First-principles data

crystal  space group  theory  formation energy [eV per atom]
Gd$_{4}$GaSbS$_{9}$  Aea2, No. 41  r²SCAN  -1.78
Cs2Pt(CN)4Br2  C2/c  r²SCAN  -0.30
Sc$_{2}$NbCrC$_{3}$  Cmcm, No. 63  r²SCAN  -0.55
La$_{2}$BiO$_{5}$  P2$_{1}$/c, No. 14  r²SCAN  -2.73
Hf$_{3}$Pd$_{2}$Zn  P4mm, No. 99  r²SCAN  -0.51
Ir$_{7}$Ga  Fm$\bar{3}$m, No. 225  r²SCAN  -0.09
Na$_{3}$WO$_{4}$F  Pnma, No. 62  r²SCAN  -2.46
YNiIn  Pnma, No. 62  r²SCAN  -0.53
SrPbSe$_{2}$  P4/mmm, No. 123  r2SCAN+rVV10  -1.53
Zr$_{3}$Pt$_{2}$AuAl$_{3}$  P$\bar{6}$2m, No. 189  r²SCAN  -0.97
Na5CeSe4  Immm  r2SCAN+rVV10  -1.48
YbPdSb  Pnma  r²SCAN  -1.07
Ca$_{7}$Ge$_{6}$  Pnma, No. 62  r²SCAN  -0.73
SnF$_{3}$  C2/c, No. 15  r²SCAN  -2.60
RhPt2Ge4  C2/m  r²SCAN  -0.42
BaMgSnSb2  Cmc21  r2SCAN+rVV10  -0.67
SrCa2MnBr8  P2/m  r2SCAN+U+rVV10  -2.03
CoRh$_{2}$Se$_{6}$  C2/m, No. 12  r²SCAN  -0.43
CaSc$_{4}$Ga$_{5}$  P4/mmm, No. 123  r²SCAN  -0.60
Ti$_{6}$O  Cmmm, No. 65  r²SCAN  -0.86
Sr$_{2}$RhAu  P2$_{1}$/m, No. 11  r²SCAN  -0.50
W$_{3}$Mo  I4/mmm, No. 139  r²SCAN  0.00
Ba$_{3}$CeS$_{7}$  Imm2, No. 44  r2SCAN+rVV10  -1.97
C12H26N6O8  P-1  r2SCAN+rVV10  -0.54